{"compound": "HfZrAsP", "space_group": "P-6m2", "system": "S-on-P substitution, 1 in every 8 substituted", "method": "r²SCAN+SOC", "mean density of states in a window of roughly ±0.4 eV centred on E_F [states/eV per atom]": 0.277}
{"compound": "NbCo2Pt", "space_group": "P4/mmm", "method": "BEEF-vdW", "mean density of states in a window of roughly ±0.4 eV centred on E_F [states/eV per atom]": 0.601, "near-E_F spin polarization [%]": -34.54, "maximum local spin moment [Bohr magnetons]": 0.562}
{"compound": "Ga6N3P2As", "space_group": "Pm", "system": "neutral N vacancy (site 2 of 3), 24-atom cell", "method": "r²SCAN+D3(BJ)", "mean density of states in a window of roughly ±0.4 eV centred on E_F [states/eV per atom]": 0.110}
{"compound": "Hf2AgCu", "space_group": "P4mm", "system": "neutral B at an interstitial site, 32-site supercell", "method": "OFR2", "mean density of states in a window of roughly ±0.4 eV centred on E_F [states/eV per atom]": 0.477}
{"compound": "NaSr2Ta3O9", "space_group": "P-3m1", "system": "neutral Ta vacancy (site 1 of 2), 30-site supercell", "method": "HSEsol", "mean density of states in a window of roughly ±0.4 eV centred on E_F [states/eV per atom]": 0.250}
{"compound": "eta2-AlCu", "space_group": "C2/m", "system": "Hg-on-Al substitution (next to 3 Al and 8 Cu), 20% Hg doping", "method": "r²SCAN+SOC", "mean density of states in a window of roughly ±0.4 eV centred on E_F [states/eV per atom]": 0.229}
{"compound": "TaMo15", "space_group": "Pm-3m", "system": "neutral Mo vacancy (site 1 of 4), 32-site supercell", "method": "HSE03", "mean density of states in a window of roughly ±0.4 eV centred on E_F [states/eV per atom]": 0.522}
{"compound": "CaMgLa2", "space_group": "P4/mmm", "system": "Zr-on-Ca substitution, 1 in every 8 substituted", "method": "r2SCAN", "mean density of states in a window of roughly ±0.4 eV centred on E_F [states/eV per atom]": 1.183}
{"compound": "Ta3W2Mo2P7", "space_group": "P3m1", "method": "r²SCAN+SOC", "mean density of states in a window of roughly ±0.4 eV centred on E_F [states/eV per atom]": 0.338}
{"compound": "MgCu3O4", "space_group": "Pm-3m", "method": "PBEsol+D3", "mean density of states in a window of roughly ±0.4 eV centred on E_F [states/eV per atom]": 0.528}
{"compound": "Ba2PdCuN", "space_group": "P4/mmm", "system": "As-on-N substitution, 1 in every 6 substituted", "method": "SCAN+rVV10", "mean density of states in a window of roughly ±0.4 eV centred on E_F [states/eV per atom]": 0.243}
{"compound": "Zr4SiC2", "space_group": "P21/m", "system": "neutral Si vacancy, 28-site supercell", "method": "r2SCAN", "mean density of states in a window of roughly ±0.4 eV centred on E_F [states/eV per atom]": 0.525}
{"compound": "Sc2ZnAl3", "space_group": "R-3m", "method": "BEEF-vdW", "mean density of states in a window of roughly ±0.4 eV centred on E_F [states/eV per atom]": 0.696}
{"compound": "Ca3Sc2HfAs6", "space_group": "C2/m", "method": "HSE06", "mean density of states in a window of roughly ±0.4 eV centred on E_F [states/eV per atom]": 0.326}
{"compound": "HfTiGe", "space_group": "P31m", "system": "neutral Ge vacancy (next to 3 Hf and 6 Ti), 27-atom cell", "method": "rev-vdW-DF2", "mean density of states in a window of roughly ±0.4 eV centred on E_F [states/eV per atom]": 0.754}
{"compound": "PtCoO2 delafossite", "method": "MS1", "mean density of states in a window of roughly ±0.4 eV centred on E_F [states/eV per atom]": 0.166}
{"compound": "La2AgAu3Sn4", "space_group": "P-4m2", "system": "neutral Sn vacancy (site 1 of 3), 30-site supercell", "method": "r²SCAN+SOC", "mean density of states in a window of roughly ±0.4 eV centred on E_F [states/eV per atom]": 0.362}
{"compound": "Nb5S2", "space_group": "P-1", "system": "neutral S-on-Nb antisite defect (13-fold site), 28-site supercell", "method": "HISS", "mean density of states in a window of roughly ±0.4 eV centred on E_F [states/eV per atom]": 0.492}
{"compound": "Mn2Pt9Sn", "space_group": "P4/mmm", "system": "vanadium-on-Mn substitution, 1 in every 4 substituted", "method": "PBEsol", "mean density of states in a window of roughly ±0.4 eV centred on E_F [states/eV per atom]": 0.726, "near-E_F spin polarization [%]": 31.04, "net spin magnetization integrated over the cell [Bohr magnetons]": 13.93, "maximum local spin moment [Bohr magnetons]": 3.876}
{"compound": "Nb3Cr", "space_group": "Fm-3m", "method": "LAK", "mean density of states in a window of roughly ±0.4 eV centred on E_F [states/eV per atom]": 1.206}
{"compound": "C14 MgIr2", "system": "neutral Mg-on-Ir antisite defect (6-fold site), 36-site supercell", "method": "r²SCAN+D3(BJ)-ATM", "mean density of states in a window of roughly ±0.4 eV centred on E_F [states/eV per atom]": 0.659}
{"compound": "CuSn2Sb3", "space_group": "Cc", "system": "Ga-on-Sn substitution (site 2 of 2), 1 in every 12 substituted", "method": "PBEsol", "mean density of states in a window of roughly ±0.4 eV centred on E_F [states/eV per atom]": 0.191}
{"compound": "TiTa2NbC4", "space_group": "R3m", "system": "neutral Nb-on-Ta antisite defect (site 1 of 2), 32-site supercell", "method": "PBEsol", "mean density of states in a window of roughly ±0.4 eV centred on E_F [states/eV per atom]": 0.321}
{"compound": "PtCu3Al3", "space_group": "R3m", "method": "r2SCAN", "mean density of states in a window of roughly ±0.4 eV centred on E_F [states/eV per atom]": 0.321}
{"compound": "Mg12Sc", "space_group": "I4/mmm", "system": "Zn-on-Mg substitution (10-fold site), 8.33% Zn doping", "method": "HSEsol", "mean density of states in a window of roughly ±0.4 eV centred on E_F [states/eV per atom]": 0.372}
{"compound": "SrIrIn6", "space_group": "Pmma", "method": "HSE06", "mean density of states in a window of roughly ±0.4 eV centred on E_F [states/eV per atom]": 0.254}
{"compound": "Mg15Y", "space_group": "P-6m2", "system": "Cu-on-Mg substitution (site 1 of 5), 1 in every 45 substituted", "method": "r2SCAN", "mean density of states in a window of roughly ±0.4 eV centred on E_F [states/eV per atom]": 0.440}
{"compound": "B2 RhIn", "system": "Mn-on-Rh substitution, 1 in every 16 substituted", "method": "PBEsol", "mean density of states in a window of roughly ±0.4 eV centred on E_F [states/eV per atom]": 0.480}
{"compound": "AgCu5", "space_group": "P4/mmm", "method": "PBEsol", "mean density of states in a window of roughly ±0.4 eV centred on E_F [states/eV per atom]": 0.294}
{"compound": "Hf5TiNbN7", "space_group": "R3m", "system": "Sn substituting for Hf (site 4 of 5), 20% Sn", "method": "r²SCAN+SOC", "mean density of states in a window of roughly ±0.4 eV centred on E_F [states/eV per atom]": 0.249}
{"compound": "La3Ag2Al7", "space_group": "R-3m", "system": "neutral Al-on-Ag antisite defect, 48-site supercell", "method": "r²SCAN+D4", "mean density of states in a window of roughly ±0.4 eV centred on E_F [states/eV per atom]": 0.359}
{"compound": "Ti5Sn3", "space_group": "P63/mcm", "system": "La-on-Ti substitution (15-fold site), 1 in every 20 substituted", "method": "r2SCAN", "mean density of states in a window of roughly ±0.4 eV centred on E_F [states/eV per atom]": 0.844}